Computed values

Ba5Nb4O15 (P-3m1) by PBE+D3 => energy of formation -3.00 eV per atom
NiSO4 (Cmcm) by PET-OMATPES (a learned potential that was trained on r2SCAN), at its own relaxed structure and not DFT's => energy of formation -1.39 eV per atom [experiment: formation enthalpy -213.6 kcal/mol (298 K, dissociation pressure)]
CsYTe3O8 (R-3) by SCAN => energy of formation -1.85 eV per atom
brownmillerite-type Ca2Fe2O5 by HSEsol => energy of formation -2.43 eV per atom [experiment: formation enthalpy -511.3 kcal/mol, or -2.4636 eV/atom (298 K)]